First-principles data

We ran HSE06 on hexagonal SiO2 (P6_322) (-2.4% uniaxial strain along [11-20], other dimensions held) and found that its computed VBM–CBM gap is 7.37 eV. In the lab, unstrained SiO2 (phase not stated) shows a band gap of 9.0 eV (300 K).
We ran r2SCAN on tetragonal Zr5Ni4Al (P4/m) (-0.8% uniaxial strain along [110]) and found that its computed VBM–CBM gap is 0.00 eV.
We ran HSE06 on Ag2Cr2SnS6 (C2/c) and found that its computed VBM–CBM gap is 1.91 eV.
When monoclinic RbLi3Ga4H4 (Pm) is calculated with HSE06, the computed VBM–CBM gap is 0.62 eV.
When orthorhombic Hf4NbCrN6 (Amm2) is calculated with HSE06, the computed VBM–CBM gap is 0.00 eV.
When orthorhombic MnPt5Co6 (Cmmm) is calculated with HSE06, the computed VBM–CBM gap is 0.00 eV.
When tetragonal SrCaW2O8 (I-4) is calculated with HSE06, the computed VBM–CBM gap is 5.89 eV.
When orthorhombic HfZrV6Ge4 (Amm2) (+2.4% biaxial strain in the (001) plane) is calculated with r2SCAN, the computed VBM–CBM gap is 0.00 eV.
We ran HSE06 on orthorhombic Ag5Pt4Ni (Pmmm) and found that its computed VBM–CBM gap is 0.00 eV.
We ran PBEsol on cubic GdGaO3 (Pm-3m) and found that its computed VBM–CBM gap is 1.70 eV.
When CoIrSb2O8 (P-1) (+1.5% biaxial strain in the (010) plane) is calculated with r2SCAN, the computed VBM–CBM gap is 0.00 eV.
When orthorhombic Cr3Au5 (Cmmm) (+3% biaxial strain in the (001) plane) is calculated with PBEsol+DMFT (remark: not the ground state), the computed VBM–CBM gap is 0.00 eV.